Calculations on Sr2MgTeO6 in C2/m with DFT (LDA) yield a formation energy of -2.74 eV/atom.
Calculations on MgZrNi2 in P4/mmm with TPSS yield a formation energy of -0.26 eV/atom.